Simulation summary

- monoclinic zirconium dioxide in P2_1/c, substitutional Hf impurity at the Zr site paired with a substitutional Ta impurity at the Zr site, charge +1, atom: Ta with 7 O at 1.94 to 2.22 Å, part of the defect: HSE06 ΔSCF on r2SCAN geometries (remark: such values missed their lab check, which had only other elements; the frozen core may make Ta's shifts 10 to 20% too large) Ta 4f core-level binding energy shift relative to substitutional Ta on the Zr site in charge state +1 -0.01 eV